Simulation summary

Mo2WS2Se4 [Cm], 2D form, 2 ML | PBE+D3(BJ) | calculated minimum direct band gap 1.489 eV